r2SCAN+rVV10 run on Ba₂Zn₂As₃ [C2/m, No. 12] finished: avg. Bader charge (Ba) = 1.30 e, avg. Bader charge (Zn) = 0.47 e, avg. Bader charge (As) = -1.18 e
r²SCAN run on CrSnSe₂ [R3̄m, No. 166] finished: avg. Bader charge (Cr) = 1.24 e, avg. Bader charge (Sn) = 0.41 e, avg. Bader charge (Se) = -0.82 e
r2SCAN+rVV10 run on Na₂CaCeSe₄ [P2/m, No. 10] finished: avg. Bader charge (Na) = 0.86 e, avg. Bader charge (Ca) = 1.49 e, avg. Bader charge (Ce) = 1.86 e, avg. Bader charge (Se) = -1.27 e
r2SCAN+U+rVV10 run on Tl₂FeSbF₆ [P2₁/m, No. 11] finished: avg. Bader charge (Tl) = 0.84 e, avg. Bader charge (Fe) = 1.60 e, avg. Bader charge (Sb) = 1.56 e, avg. Bader charge (F) = -0.81 e
r2SCAN+U run on BiCu₂RuO₆ [C2/c, No. 15] finished: avg. Bader charge (Bi) = 1.86 e, avg. Bader charge (Cu) = 1.19 e, avg. Bader charge (Ru) = 2.16 e, avg. Bader charge (O) = -1.07 e
r2SCAN+rVV10 run on FrAgPuSe3 [Cmcm] finished: avg. Bader charge (Fr) = 0.81 e, avg. Bader charge (Ag) = 0.19 e, avg. Bader charge (Pu) = 1.80 e, avg. Bader charge (Se) = -0.93 e
r²SCAN run on Mg₃Ga₂ [R3̄c, No. 167] finished: avg. Bader charge (Mg) = 1.45 e, avg. Bader charge (Ga) = -2.17 e
r2SCAN+rVV10 run on ordered Ba₀.₅Ca₀.₅AgSb [P3̄m1, No. 164] finished: avg. Bader charge (Ba) = 1.32 e, avg. Bader charge (Ca) = 1.43 e, avg. Bader charge (Ag) = -0.37 e, avg. Bader charge (Sb) = -1.01 e
r²SCAN run on Y₂CoRuSi₂ [P4̄m2, No. 115] finished: avg. Bader charge (Y) = 1.55 e, avg. Bader charge (Co) = -0.51 e, avg. Bader charge (Ru) = -1.31 e, avg. Bader charge (Si) = -0.64 e
r²SCAN run on ScMgIn [P6₃/mmc, No. 194] finished: avg. Bader charge (Sc) = 1.27 e, avg. Bader charge (Mg) = 1.42 e, avg. Bader charge (In) = -2.69 e
r²SCAN run on LaNi₂Ge₃ [I4/mmm, No. 139] finished: avg. Bader charge (La) = 1.51 e, avg. Bader charge (Ni) = -0.39 e, avg. Bader charge (Ge) = -0.24 e
r²SCAN run on Zr₇Co₂Pt₂ [Imm2, No. 44] finished: avg. Bader charge (Zr) = 1.21 e, avg. Bader charge (Co) = -2.11 e, avg. Bader charge (Pt) = -2.13 e